| Formula | Symmetry | System | Theory | Remark | Result |
|---|---|---|---|---|---|
| Al₅In₂N₄As₃ | R3m, no. 160 | - | MACE-MPA-0 (machine-learned potential) | doubtful: it relaxed to a cell whose proportions differ from the given one's by over 8%; without LO-TO splitting | highest phonon wavenumber at q = 0 (without LO–TO splitting) 673 1/cm |
| Fe₃VZr₂ | R-3m, no. 166 | - | DFT-LDA | doubtful: it relaxed to a cell whose proportions differ from the given one's by over 8% | formation energy from the elements -0.37 eV atom⁻¹ |
| La2AlSi2 | Immm | - | HSE06 hybrid DFT | without LO-TO splitting | highest phonon wavenumber at q = 0 (without LO–TO splitting) 334 1/cm |
| TaLuN₂ | P6₃/mmc, no. 194 | - | TPSS | - | near-Fermi-level density of states (DOS, window half-width ≈ 0.2 eV) 0.019 states/eV per atom |
| GaAl₂SrSi | I4mm, no. 107 | - | HSE06 hybrid DFT | - | lowest zone-center optical phonon frequency (negative if imaginary) 108.6 1/cm |
| NiAs-type MgSe | - | +3% (0001) biaxial strain | LAK | - | strain energy 17.23 meV atom⁻¹; average in-plane stress (tensile positive) 4.249 GPa |
| Zn₃STe₂ | Cmc2₁, no. 36 | - | r2SCAN meta-GGA | without LO-TO splitting | highest phonon wavenumber at q = 0 (without LO–TO splitting) 296 1/cm |
| MgTlO6I | P312 | at 16 GPa | MACE-MPA-0 (machine-learned potential) | without LO-TO splitting | highest phonon wavenumber at q = 0 (without LO–TO splitting) 716 1/cm |
| Ba2CoIr3Cu2 | Pm | - | HSE06 hybrid DFT | - | net magnetic moment μ 0.34 μB per atom |
| TiSiO₄ | I-4m2, no. 119 | - | GGA-PBEsol | - | Debye temperature from elastic constants 454.4 K |
| AgCu | P-6m2, no. 187 | - | TPSS | - | near-Fermi-level density of states (DOS, window half-width ≈ 0.2 eV) 0.307 states/eV per atom; Fermi-surface average of vF 11.18 10⁵ m/s |
| BiLiRb₂ | Cmcm, no. 63 | +2% (001) biaxial strain | PET-OMat-S (machine-learned potential) | - | volume 43.7 A^3/atom |